crystal	system	functional	remark	removal energy (at the easiest site found, with any ligands taken from the surface) [eV]
Si(100)(2×1)-H (one H atop each dimer atom) with 6.8 F per nm² substituted for H	removal of one surface atom as SiF(g), 1.18 nm² cell	RPBE//r2SCAN+rVV10	not checked against measurements; an upper bound	5.13
N/Al(111) with 7.3 N atoms nm⁻² adsorbed on the originally clean surface	removal of one surface atom as Al(g), 0.83 nm² cell	r2SCAN+rVV10	not checked against measurements; a rebuilt layer, which a real surface needn't reach; an upper bound	3.85
Si0.5Ge0.5(100)-(2×1), with one Cl on each dimer atom, after adsorbing 3.3 O per nm²	removal of one surface atom as SiCl(g), 1.23 nm² cell	r2SCAN+rVV10	not checked against measurements; a rebuilt layer, which a real surface needn't reach; an upper bound; one random arrangement of the alloy	5.78
H/Cu(111) with 27.3 H atoms nm⁻² adsorbed on the originally clean surface	removal of one surface atom as Cu(g), 0.66 nm² cell	rev-vdW-DF2//r2SCAN+rVV10	not checked against measurements; a rebuilt layer, which a real surface needn't reach; an upper bound	4.04
rearranged OH-bearing amorphous InGaZnO4 surface at an adsorbed HF coverage of 1.7 nm⁻²	removal of one surface atom as H2O(g), 1.16 nm² cell	rev-vdW-DF2//r2SCAN+rVV10	not checked against measurements; a rebuilt layer, which a real surface needn't reach; an upper bound; one patch of a glass that a learned potential made	1.91
bare buckled-dimer Ge(100), p(2×2) cell, following HCl adsorption to 6.3 × 10¹⁴ molecules cm⁻²	removal of one surface atom as GeCl4(g), 1.28 nm² cell	rev-vdW-DF2//r2SCAN+rVV10	not checked against measurements; a rebuilt layer, which a real surface needn't reach; an upper bound	2.08
aminated monoclinic HfO2(001), with 3.8 bridging NH2 and 3.8 bridging OH per nm², after adsorbing 1.9 HCl per nm²	removal of one surface atom as H2O(g), 1.05 nm² cell	RPBE//r2SCAN+rVV10	not checked against measurements; a rebuilt layer, which a real surface needn't reach; an upper bound; the starting surface has a lower form	1.27
fluorine-terminated wurtzite ZnO(0001) with 5.6 F/nm² in bridging sites, after HF adsorption at 1.8 molecules/nm²	removal of one surface atom as ZnF2(g), 1.08 nm² cell	rev-vdW-DF2//r2SCAN+rVV10	not checked against measurements; a rebuilt layer, which a real surface needn't reach; an upper bound; the polar slab has an unscreened field	3.47